r2SCAN run on TiVCSi (space group P-3m1) finished: phonon-limited in-plane resistivity ρab at room temperature = 15.14 μΩ cm, ρc (phonon-limited, 300 K) = 38.64 μΩ cm, electron-phonon mass enhancement parameter λ = 0.283, 300 K electron mean free path = 8.427 nm
LDA run on AuLaO2 (space group R-3m) finished: volume = 18.6 Å3/atom
PBEsol run on La4NiPt3Si4 (space group C2) finished: bulk elastic modulus = 113 GPa
rev-vdW-DF2 run on In2SeBr4 (space group I4/mmm) finished: ΔEf = -0.64 eV per atom
PET-MAD-S 1.6 (machine-learned potential) run on FrAgF5 (space group C2/m), biaxially strained by -1% in the (010) plane finished: frequency of the lowest Γ-point optical mode (negative values denote imaginary frequencies) = 39.07 cm^-1
r2SCAN+D3(BJ)-ATM run on H2GaCl5 (space group P1) finished: volume = 23.3 Å3/atom
SevenNet-0 (machine-learned potential) run on SnBiF5 (space group C2/c) (remark: without LO-TO splitting) finished: highest-frequency Γ mode without LO–TO splitting = 469 cm^-1
GW (G0W0@PBE) run on NaBr3 (space group P-1) finished: calculated minimum direct band gap = 4.213 eV
MACE-MPA-0 (machine-learned potential) run on SnGe4Si (space group Imm2), under 4.5 GPa (remark: without LO-TO splitting) finished: highest-frequency Γ mode without LO–TO splitting = 366 cm^-1
DD-RSH-CAM run on scheelite ZrGeO4 finished: calculated energy band gap = 7.25 eV
r2SCAN+D3(BJ) run on HfSnSe2Te2 (space group P-3m1), [0001] axis strained uniaxially by -1.2% finished: frequency of the lowest Γ-point optical mode (negative values denote imaginary frequencies) = 23.38 cm^-1
PBEsol run on TaNbTiN3 (space group Amm2), using the TaNbVN3 cell parameters finished: density of states within about 0.2 eV of the Fermi energy = 0.464 states/eV per atom, Drude ħω_p (rms average over x, y and z) = 3.385 eV, (ρλ)_avg over directions = 14.50 10⁻¹⁶ Ω m²
rVV10 run on TeAt (space group P-1) (remark: doubtful: this method may have relaxed the cell to another structure than the given one; without LO-TO splitting) finished: highest-frequency Γ mode without LO–TO splitting = 138 cm^-1
PET-OMat-S (machine-learned potential) run on ordered In0.6Al0.4P0.2Sb0.8 (space group R3m) finished: elastic tensor component C44 = 19.19 GPa, VRH Poisson's ratio = 0.288, Vickers hardness predicted by an empirical model = 3.259 GPa, polycrystalline longitudinal elastic wave velocity vl = 3.898 km/s, shear sound speed (polycrystalline) = 2.125 km/s, Debye temperature from elastic constants = 222.7 K
r2SCAN run on ZrAuGe (space group P-6m2) finished: volume = 18.3 Å3/atom
SevenNet-l3i5 (machine-learned potential) run on ordered PbS0.6Se0.4 (space group R-3m) (remark: without LO-TO splitting) finished: highest-frequency Γ mode without LO–TO splitting = 225 cm^-1